Simulation summary

According to r²SCAN, LaNi2PtB (Imma, no. 74) has a resistivity × MFP, worst axis of 37.3 ×10⁻¹⁶ Ω m².